First-principles data

formula; space group; method; result
Rb3Zr2P5S18; Cc; r2SCAN+rVV10 shifted to the HSE06 gap; "refractive index at 589 nm normal to the bc plane 2.26; refractive index at 589 nm for light polarized along b 2.27; refractive index n in the crystallographic c direction at λ = 589 nm 2.42"
ScRhIrGa; F-43m; r2SCAN meta-GGA; ΔHf -0.96 eV per atom
Hf4CAs2N; P-3m1, #164; r2SCAN meta-GGA; "zz component of the C electric-field-gradient tensor in its principal axis system 0.20 ×10²¹ V/m²; η of the EFG at C 0.00; zz component of the As electric-field-gradient tensor in its principal axis system 0.03 ×10²¹ V/m²; zz component of the N electric-field-gradient tensor in its principal axis system -0.57 ×10²¹ V/m²; η of the EFG at N 0.00; magnitude of the N quadrupole coupling constant 0.283 MHz"
Ta4C2N; R-3m, #166; r2SCAN meta-GGA; "zz component of the C electric-field-gradient tensor in its principal axis system 0.24 ×10²¹ V/m²; η of the EFG at C 0.00; zz component of the N electric-field-gradient tensor in its principal axis system -0.39 ×10²¹ V/m²; η of the EFG at N 0.00; magnitude of the N quadrupole coupling constant 0.191 MHz; N NQR frequency ν_NQR (highest line) 0.143 MHz"
SrHCl; P4/nmm, #129; r2SCAN meta-GGA; "hole eff. mass (ab plane) 6.8 m0; hole effective mass along [001] 18 m0"
ZrFeCoSi2; I-4m2; r2SCAN meta-GGA; "modulus of rigidity (G) 119 GPa; Young's modulus E 297 GPa; Poisson's ratio σ 0.25; D_calc 6.49 g/cm3; K 198 GPa; universal elastic anisotropy index 0.06"
C19H15NO5; P-1; r2SCAN+rVV10; VB1–VB2 splitting 0.00 eV
NiCoTiGe; I-4m2, #119; r2SCAN meta-GGA; "CIELAB lightness L* 76; color coordinate a* 2; b* 0.00; colour coordinate C* (CIELAB) 2"